crystal	space group	case	theory	remark	result	lab value
trigonal ordered In0.5Ga0.5S	P-3m1	two-dimensional crystal, 1 monolayer	r²SCAN+rVV10	-	cleavage energy 0.25 J/m2	-
TaNb2C3	P-3m1	-	PBEsol	without LO-TO splitting	highest-frequency Γ mode without LO–TO splitting 666 cm^-1	-
GeBi2Te4	R-3m	sheet, 2 layers	rev-vdW-DF2	-	E_vac − E_CBM 4.43 eV	-
CoFe	P21/m	(010) surface, 6.0 Å film	PBE	-	magnetic moment per atom 2.31 μB per atom	-
WMo3STe7	P3m1	neutral Mo vacancy (site 3 of 3), 36-atom cell	rev-vdW-DF2	-	average outward displacement of the defect's nearest neighbors -0.082 angstrom; max. displacement of host atoms 0.103 angstrom	-
orthorhombic Si3Ge2C3(110) slab	Fmm2	d_slab = 4.7 Å	vdW-DF-cx	doubtful: it includes the strain energy of another functional's geometry	surface energy σ 1.56 J/m2	-
NbSeTe	P63mc	sheet, 1 layer	PBE+D3(BJ)	-	mean nearest-neighbor separation 2.660 angstrom; vertical height h between the lowest and highest atoms 3.516 angstrom; a 3.533 angstrom	-
rhombohedral ordered Cd0.2Zn0.8Se(11-20) slab	R3m	d_slab = 8.1 Å	PBEsol	-	mean nearest-neighbor separation 2.418 angstrom; film thickness measured between the outermost atomic centers 7.035 angstrom; shortest nearest-neighbor distance 2.383 angstrom	-
Al2Cu	P-3m1	neutral N interstitial, 27-atom cell	PBEsol	-	mean density of states in a window of roughly ±0.4 eV centred on E_F 0.288 states/eV per atom	-
cubic TiRuTe(110) slab	F-43m	d_slab = 6.4 Å	PET-OMat-S (machine-learned potential)	-	surface energy σ 1.23 J/m2	-
Mg3SSe2	I-4m2	(100) surface, 8.3 Å film	r²SCAN	doubtful: it includes the strain energy of another functional's geometry	surface energy σ 0.57 J/m2	-
A15 Nb3Sn	-	-	PBE	-	ρ 8.780 g/cm3; mean nearest-neighbor separation 2.737 angstrom; a 5.317 angstrom; average bond length from Nb to its 14 closest atoms 3.090 angstrom	density 8.92 g/cm³ (Cr3Si type, from X-ray cell, X-ray density), a = 5.28 Å (A15, 1.7 um layers in multifilamentary Cu-Sn composite wire)
MgSiO3	-	(100) thin film, with a thickness of about 10 Å, orientation given in the ordered crystal's own axes	HSE06@PBE	-	E_vac − E_CBM 2.88 eV	-
rhombohedral AuFeCr2Te6	R3	neutral chromium vacancy (V_Cr) (7-fold site), 30-atom simulation cell	rVV10	-	mean density of states in a window of roughly ±0.4 eV centred on E_F 0.729 states/eV per atom; spin polarization near the Fermi level -15.10 %; cell spin magnetic moment 18.97 μB; largest local spin magnetic moment μ_spin 2.950 μB	-
cubic Li2PtSb(110) slab	F-43m	d_slab = 18.0 Å	PBE	-	mean nearest-neighbor separation 2.669 angstrom; film thickness measured between the outermost atomic centers 16.32 angstrom; shortest nearest-neighbor distance 2.554 angstrom	-
tetragonal NiAl4(110) slab	I4/m	d_slab = 13.0 Å	PBE	-	surface energy σ 0.72 J/m2	-
monoclinic Zr2S2SeTe	Pm	two-dimensional crystal, 3-layer slab	r²SCAN+D3(BJ)-ATM	-	E_vac − E_CBM 5.07 eV	-
hexagonal ordered Sn0.25Si0.25Ge0.5	P63mc	-	BLYP	doubtful	mean density of states in a window of roughly ±0.2 eV centred on E_F 0.029 states/eV per atom	-
hexagonal BaSi2(11-20) slab	P6/mmm	d_slab = 12.3 Å	r²SCAN	-	mean density of states in a window of roughly ±0.2 eV centred on E_F 0.345 states/eV per atom	-
rhombohedral Sb	-	-	PBE+D4	doubtful	mean density of states in a window of roughly ±0.2 eV centred on E_F 0.072 states/eV per atom	-
Hf3ZrS8	P2/m	-	LDA	-	average volume per atom 20.6 Å³/atom	-
tetragonal Pd3Pt5	I4/mmm	-	PBEsol	-	ρ 18.18 g/cm3; mean nearest-neighbor separation 2.754 angstrom; a 5.508 angstrom; unit cell dimension c 7.797 angstrom; average bond length from Pt to its 12 closest atoms 2.755 angstrom; average bond length from Pd to its 12 closest atoms 2.755 angstrom	-
monoclinic AgAlSSe(010) slab	Cc	d_slab = 8.2 Å	HSE06	-	calculated energy band gap 2.84 eV	-
orthorhombic HfO2(001) slab	Pbca	d_slab = 10.1 Å	HSE06@PBE	-	VBM depth below vacuum 8.36 eV	-